According to HISS, TiNi4 (I4/m) has a calculated band gap of 0.0 eV.
According to HSE06, InLi2RbBr6 (No. 148) has a calculated band gap of 4.1 eV.
At the BLYP level, AgSbSe3 (No. 63) shows a calculated band gap of 0.0 eV.
According to r²SCAN, Be2Cd2SeTe3 (No. 156) has a calculated band gap of 1.2 eV.
According to r²SCAN, NiAs-type BaO (P63/mmc) (-2% biaxial strain in the (11-20) plane) has a calculated band gap of 2.9 eV. In the lab, unstrained BaO (phase not stated) shows a band gap of 3.8 eV (123 to 303 K).
At the HSE06 level, WMoNi2Ge4Si4 (No. 21) shows a calculated band gap of 0.0 eV.
According to PBE0, ZnAl2SnO6 (P-3m1) has a calculated band gap of 1.3 eV.
At the HSE12s level, Cd2Hg3S3Se2 (Imm2) (-2.4% biaxial strain in the (001) plane) shows a calculated band gap of 0.8 eV.